Task: estimate the PBEsol+D3(BJ) result for Ba2CaSiO in C2/m (remark: doubtful: it includes the strain energy of another functional's geometry).
Answer: mixing energy relative to Ca$_{3}$SiO and Ba$_{3}$SiO in the Imma structure 69.69 meV per atom